Compound, Space group, System, Functional, Remark, Result, measured
HfSSe, Cm, -, rVV10, -, Hill shear modulus 23.78 GPa; VRH-averaged elastic modulus E 58.74 GPa, -
LiSr3TaO6, R-3c, -, SevenNet-l3i5 (machine-learned potential), -, Hill shear modulus 47.60 GPa; VRH-averaged elastic modulus E 121.8 GPa; elastic stiffness constant C11 165.5 GPa; elastic stiffness constant C12 75.42 GPa; elastic stiffness constant C13 44.12 GPa; elastic stiffness constant C33 173.4 GPa, -
Ta3Zr2C2N3, I4mm, -, MACE-MPA-0 (machine-learned potential), -, Hill shear modulus 111.4 GPa; VRH-averaged elastic modulus E 298.7 GPa; elastic stiffness constant C11 514.7 GPa; elastic stiffness constant C12 282.0 GPa; elastic stiffness constant C13 171.4 GPa; elastic stiffness constant C33 529.8 GPa, -
AlLuN2, P4/mmm, cell parameters taken from ScAlN2, PET-OMat-S (machine-learned potential), -, Hill shear modulus 195.6 GPa; VRH-averaged elastic modulus E 480.2 GPa; elastic stiffness constant C11 557.6 GPa; elastic stiffness constant C12 206.7 GPa; elastic stiffness constant C13 134.6 GPa; elastic stiffness constant C33 582.2 GPa, -
Ni2Pd2GeSi3, Pm, -, SevenNet-0 (machine-learned potential), doubtful: it relaxed to a cell whose proportions differ from the given one's by over 8%, Hill shear modulus 32.57 GPa; VRH-averaged elastic modulus E 91.12 GPa; Hill-averaged Poisson ratio 0.399; aggregate compressional wave velocity V_P 5.166 km/s; S-wave velocity of the polycrystalline material 2.119 km/s; θ_D from elastic constants 296.7 K, -
MnTiSr2O6, Fm-3m, -, DFT-PBEsol, not the ground state, Hill shear modulus 118.7 GPa; VRH-averaged elastic modulus E 294.4 GPa; elastic stiffness constant C11 347.4 GPa; elastic stiffness constant C12 110.0 GPa; elastic stiffness constant C44 118.6 GPa; largest local spin magnetic moment μ_spin 2.578 Bohr magnetons, -
In4TeSe2S, P3m1, -, PBE+D3(BJ), -, Hill shear modulus 12.88 GPa; VRH-averaged elastic modulus E 33.04 GPa; elastic stiffness constant C11 59.84 GPa; elastic stiffness constant C12 19.02 GPa; elastic stiffness constant C13 11.51 GPa, -
strontium metaplumbate (SrPbO3), Pm-3m, -, DFT-PBEsol, -, Hill shear modulus 64.09 GPa; VRH-averaged elastic modulus E 164.0 GPa; elastic stiffness constant C11 249.8 GPa; elastic stiffness constant C12 61.14 GPa; elastic stiffness constant C44 49.25 GPa; Hill-averaged Poisson ratio 0.280, -
Ga3AsSb2, Imm2, -, PET-MAD-S 1.6 (machine-learned potential), -, Hill shear modulus 33.49 GPa; VRH-averaged elastic modulus E 83.09 GPa; Hill-averaged Poisson ratio 0.241; H_V (empirical estimate) 5.056 GPa; aggregate compressional wave velocity V_P 4.238 km/s; S-wave velocity of the polycrystalline material 2.477 km/s, -
ZnCdS2, R3m, -, DFT-PBE, -, Hill shear modulus 23.03 GPa; VRH-averaged elastic modulus E 61.15 GPa; elastic stiffness constant C11 92.58 GPa; elastic stiffness constant C12 41.33 GPa; elastic stiffness constant C13 38.73 GPa, -
Ta3WCr2C6, P3, -, SevenNet-0 (machine-learned potential), -, Hill shear modulus 36.25 GPa; VRH-averaged elastic modulus E 103.5 GPa; elastic stiffness constant C11 267.5 GPa; elastic stiffness constant C12 231.0 GPa; elastic stiffness constant C13 194.7 GPa; elastic stiffness constant C33 390.1 GPa, -
HgZn3Te4, P6_3mc, -, Stillinger-Weber (force field), -, Hill shear modulus 19.16 GPa; VRH-averaged elastic modulus E 51.10 GPa; elastic stiffness constant C11 80.92 GPa; elastic stiffness constant C12 40.50 GPa; elastic stiffness constant C13 35.19 GPa; elastic stiffness constant C33 77.08 GPa, -
CdHgSe2, P-4m2, -, DFT-r2SCAN, -, Hill shear modulus 14.32 GPa; VRH-averaged elastic modulus E 39.28 GPa; elastic stiffness constant C11 75.53 GPa; elastic stiffness constant C12 32.23 GPa; elastic stiffness constant C13 45.59 GPa; elastic stiffness constant C33 60.74 GPa, -
antifluorite Mg2Sn, Fm-3m, -, DFT (LDA), -, Hill shear modulus 31.26 GPa; VRH-averaged elastic modulus E 77.24 GPa; elastic stiffness constant C11 84.15 GPa; elastic stiffness constant C12 30.88 GPa; elastic stiffness constant C44 34.79 GPa; Hill-averaged Poisson ratio 0.235, "shear modulus = 34.2 GPa (Voigt average from measured stiffnesses), C11 = 82.4 GPa (300 K), C12 = 20.8 GPa (300 K), C44 = 36.6 GPa (300 K)"
2H-gold, -, -, PET-OMat-S (machine-learned potential), -, Hill shear modulus 12.89 GPa; VRH-averaged elastic modulus E 37.45 GPa; total energy with respect to the face-centered cubic phase -0.69 meV per atom; Hill-averaged Poisson ratio 0.453; aggregate compressional wave velocity V_P 2.862 km/s; S-wave velocity of the polycrystalline material 0.842 km/s, "Au (Fm-3m): shear modulus = 29 GPa, Young's modulus = 80 GPa, longitudinal speed of sound = 3200 m/s (typical value), transverse speed of sound = 1.2 km/s (approximate); Au (fcc, Fm-3m): Poisson's ratio = 0.44"
LuSbO3, R-3, -, MACE-MPA-0 (machine-learned potential), -, Hill shear modulus 35.28 GPa; VRH-averaged elastic modulus E 85.48 GPa; elastic stiffness constant C11 152.8 GPa; elastic stiffness constant C12 68.01 GPa; elastic stiffness constant C13 12.24 GPa; elastic stiffness constant C33 48.71 GPa, -